Computed values

the reaction CH2C(C)C(C)CHCHC* → CH2C(C)CCHCHC* + C* on Ru(0001) by harmonic transition-state theory on optB88-vdW//rev-vdW-DF2 (remark: the same calculation in rev-vdW-DF2 missed its lab check on barriers) => decadic logarithm of the forward rate coefficient in s⁻¹ at 200 °C -0.9, decadic logarithm of the forward rate coefficient in s⁻¹ at 300 °C 1.6, decadic logarithm of the forward rate coefficient in s⁻¹ at 400 °C 3.3, log₁₀(k_−1/s⁻¹), reverse step, per site with θ = 1 for each reacting adsorbate, T = 300 °C 4.2